Simulation summary

Formula, System, Functional, Remark, Interaction energy (1.3 Å apart) [eV], Interaction energy (1.4 Å apart) [eV], Interaction energy (1.5 Å apart) [eV], Interaction energy (1.6 Å apart) [eV], Interaction energy (1.8 Å apart) [eV], Interaction energy (2 Å apart) [eV]
neutral He atom interacting with a neutral Ag atom in vacuum, "zero of energy at infinitely separated atoms, lowest electronic state obtained", scalar-relativistic LDA, not checked against measurements, 4.042, 2.575, 1.669, 1.103, 0.510, 0.247